crystal & space group & functional & cell volume per atom [Å³ per atom] \\
\hline
CuLuSrSe₃ & #63 & r²SCAN+SOC & 23.7 \\